clean Cu(111) surface, reaction Hf(OiPr)4 → C12H27HfO4* + H* (by C-H scission; Hf(OiPr)4 = tetraisopropoxohafnium) at a full inhibitor layer of aniline (bound by aniline → C6H6N* + ½ H2; 5.4 per nm²), 1.48 nm² slab cell, gas phase at 10 Pa by transition-state theory on r²SCAN+rVV10 (remark: not checked against measurements; a higher saddle may lie on the way; a surface atom is drawn up, over an unknown barrier; an unconfirmed saddle; assumes that the H is carried off; the inhibitors move aside, over an unknown barrier; with estimated vibrations) -> common logarithm of the net per-site reaction rate in s⁻¹ at 150 °C, competition from other reactions ignored -26.8, common logarithm of the net per-site reaction rate in s⁻¹ at 250 °C, competition from other reactions ignored -22.4, common logarithm of the net per-site reaction rate in s⁻¹ at 350 °C, competition from other reactions ignored -19.5
amorphous TiO₂ film surface with an areal OH density of 4.1/nm², HfCl4 adsorbed on a full inhibitor layer of pyridine (bound by pyridine + H* → C5H6N*; 1.4 per nm²), in-plane cell area 1.46 nm² by r²SCAN+rVV10 (remark: one patch of a glass that a learned potential made; the reference layer relaxed to a lower form) -> shortest Cl–H distance between the molecule and the surface (Cl in the molecule, H in the surface) 2.52 Å, shortest Cl–Ti distance between the molecule and the surface (Cl in the molecule, Ti in the surface) 2.90 Å, shortest Hf–O distance between the molecule and the surface (Hf in the molecule, O in the surface) 2.06 Å, z(Hf, precursor) − z(top heavy atom, undisturbed layer) -0.2 Å, net Bader charge on the adsorbed molecule -0.12 e
amorphous mixed oxide of indium, gallium and zinc in the atomic proportions 5:1:6, O atom (neighbours Zn at 1.95 Å (which has 4 O), Zn at 1.98 Å (4 O), Zn at 1.99 Å (3 O), Zn at 2.00 Å (4 O); 2.34 Å from the defect) at an O vacancy (charge 0; the missing O was bonded to 1 In and 3 Zn; nearest metals In at 1.5 Å, Zn at 1.8 Å, Zn at 1.9 Å, Zn at 2.6 Å and Zn at 3.0 Å) by r²SCAN ΔSCF (remark: not checked against measurements; a learned potential made the glass) -> O 1s core-level binding energy shift relative to the O average in the defect-free film 0.38 eV
hydroxylated α-cristobalite SiO₂(101) (single silanols, 4.9 OH/nm²), band of the umbrella of CH3 bonded to Si (2 modes per cell) at the reacting site after the step O-H* + SiMe3Cl → O-SiMe2Cl* + CH4, 1.6 nm² per periodic cell by DFT (PBEsol) (remark: not checked against measurements; the product may have lower forms; rough, from few k-points) -> IR band intensity per simulation cell (sum over both field directions parallel to the surface) 64 km/mol
the reaction CH3C(O)CHC(CH2)O* → CH3CCHC(CH2)O* + O* on Mo(321) by harmonic transition-state theory on rev-vdW-DF2 (remark: this method missed its lab check on barriers) -> log10 of the forward rate coefficient in s⁻¹ at 200 °C 6.5, log10 of the forward rate coefficient in s⁻¹ at 300 °C 7.6, log10 of the forward rate coefficient in s⁻¹ at 400 °C 8.4, log10 kb (s⁻¹ per site, unit coverages) at 300 °C -4.2
β-Si3N4(0001) with 6.0 OH and 6.0 NH per nm², carrying the product of O-H* + MoO2(acac)2 → O-MoO2(acac)* + Hacac, reaction MoO2(acac)* + H2 → MoHO(OH)(acac)*, in-plane cell area 1.50 nm² by optB88-vdW//r²SCAN+rVV10 (remark: not checked against measurements; the slab has a lower form) -> ΔE‡ (from the adsorbed state) 1.54 eV, energy of the transition state with respect to the separated reactants 1.49 eV, ΔE_rxn (separated reactants → adsorbed products) 0.39 eV
B-Nb₂O₅, Si substitutional on Nb (Si_Nb) by hybrid DFT (HSE06) (remark: not checked against measurements) -> q_max (stable charge states) 3 e, lower end of the stable charge-state range -1 e
polar orthorhombic (Pca21) ZrO₂ with Nb on 6.25% of the cation sites and N on 3.12% of the anion sites, unstressed, disorder represented by a single Zr₃₀Nb₂O₆₂N₂ quasirandom cell by DFT (PBEsol) (remark: not checked against measurements) -> a-axis length 5.254 Å, b lattice parameter 5.039 Å, unit-cell dimension along the c axis 5.067 Å
the reaction O3* → O2* + O* on Ru(0001) precovered with 1.3 (Cp) per nm², 1.59 nm² cell by optB88-vdW//rev-vdW-DF2 (remark: the same calculation in rev-vdW-DF2 missed its lab check on clean surfaces' barriers; an adsorbed state may be short-lived; it may split as it lands; no saddle, as the path falls straight to the products; a reactant or product has no intact minimum; further bonds break past the saddle) -> height of the proposed path's energy maximum above the individually adsorbed products 3.20 eV
bare Ta(110) surface, ordered monolayer of the carboxylic acid C13H26O2 (R-COOH → RCOO* + ½ H2, R = dodecyl), Γ = 5.21 molecules nm⁻², 2/cell by BEEF-vdW on rev-vdW-DF2 geometries (remark: not checked against measurements; a carboxylate has bent over, and binds through its carbon too) -> monolayer formation energy per molecule from the uncoated substrate and the vapor (negative values favorable) -2.85 eV
tetragonal Pd₅ZnP in P4/mmm, monocrystalline with (111) top facet, current flow along [11̄0], zero surface specularity by r²SCAN + a Boltzmann size-effect model (remark: not checked against measurements; its bulk resistivity comes from a calculation that missed its lab check) -> line resistivity at 295 K (5 nm CD, aspect ratio 1) 50.6 μΩ cm, line resistivity at 295 K (10 nm CD, aspect ratio 1) 31.6 μΩ cm, line resistivity at 295 K (20 nm CD, aspect ratio 1) 21.9 μΩ cm
a single Pt adatom on bare α-Al2O3(0001) by rev-vdW-DF2 (remark: the same calculation in r2SCAN+rVV10 missed its lab check on barriers) -> ΔE_hop, easy direction 0.591 eV
gas-phase reaction AsMe → As + Me by a collision-limit estimate on ωB97M(2)//PBE0-D3(BJ) (remark: not checked against measurements) -> upper-limit estimate of log10(k∞ / s⁻¹) at T = 200 °C -10.1, upper-limit estimate of log10(k∞ / s⁻¹) at T = 300 °C -5.5, upper-limit estimate of log10(k∞ / s⁻¹) at T = 400 °C -2.3
clean TiSi₂(001) with the C54 structure, inhibitor layer of (dimethylamino)trimethylsilane (bound by SiMe3(NMe2) → SiC3H9* + C2H6N*), in-plane cell area 1.57 nm² by RPBE//r²SCAN+rVV10 (remark: r2SCAN+rVV10 missed its lab check on layers' densities and losses; its electronic state is in doubt; the slab has a lower form) -> reaction energy per molecule for raising the grafting density from 1.3 to 1.9 nm⁻² 2.21 eV
InGaZnO₄ with an amorphous structure, O atom (bonded to 3 In and 1 Zn; 3.53 Å from the defect) at interstitial H (charge -1; as H on metal; nearest metals Zn at 1.7 Å, In at 1.9 Å, Zn at 2.7 Å, In at 2.9 Å and Ga at 3.3 Å) by DFT (r2SCAN) (remark: not checked against measurements; a learned potential made the glass; usually not the lowest form at this charge; includes a lasting rearrangement of the glass; without the cell's charged background, about 0.2 eV higher per unit of positive charge; with the core hole its sign may differ) -> initial-state chemical shift of the O 1s binding energy from its mean in the defect-free film -0.05 eV, initial-state chemical shift of the O 1s XPS binding energy from the same atom's defect-free value -0.05 eV
gas-phase reaction e + (SiF₃)₂O → SiF₃OSiF₂ + F⁺ + 2e, parent molecule: hexafluorodisiloxane by PBE0-D3(BJ)//ωB97X-D3(BJ) (remark: not checked against measurements) -> thermochemical threshold Eth(0 K) 24.19 eV